PBEsol ΔSCF run on PbFCl-type SrIF finished: Ce³⁺ Stokes shift = 0.14 eV, Ce³⁺ 5d level depth below the CBM = 1.65 eV
PBEsol ΔSCF run on SrHI (P4/nmm, no. 129) finished: Ce³⁺ Stokes shift = 0.48 eV, Ce³⁺ 5d level depth below the CBM = 1.14 eV
PBEsol ΔSCF run on CaF2 (Fm-3m, no. 225) finished: Ce³⁺ Stokes shift = 0.09 eV
PBEsol ΔSCF run on Ca2(PF6)2ClF (P-1, no. 2), site: Ca2 finished: Ce³⁺ Stokes shift = 0.40 eV
PBEsol ΔSCF run on cubic YOF (F-43m, no. 216) finished: Ce³⁺ Stokes shift = 0.14 eV